Simulation summary

| compound | system | functional | remark | overall ΔE per removed atom [eV] |
|---|---|---|---|---|
| β-ZrF$_{4}$(100) with one ZrF$_{4}$ adunit | reaction Zr* + 4 F* + 2 pyridine(g) → ZrF4(py)2(g) (py = pyridine) at the added Zr atom (originally bonded to 6 F), surface unit cell of 1.54 nm² | r2SCAN+rVV10 | not checked against measurements | -0.12 |
| clean amorphous Al$_{2}$O$_{3}$ surface | reaction Al* + 3 HCl(g) + 2 pyridine(g) → Al vacancy holding 3 H + AlCl3(py)2(g) (py = pyridine) at a top Al atom (originally bonded to 3 O), surface unit cell of 1.11 nm² | ωB97M-V//r2SCAN+rVV10 | not checked against measurements; one patch of a glass that a learned potential made | -4.48 |
| α-phase AlF$_{3}$(11$\bar{2}$0) | reaction Al* + 3 F* + 2 Sn(acac)2(g) → Al vacancy + AlF(acac)2(g) + 2 SnF(acac)(g) at a top Al atom (originally bonded to 5 F), surface unit cell of 1.39 nm² | RPBE//r2SCAN+rVV10 | r2SCAN+rVV10 missed its lab check on which materials etch | 0.59 |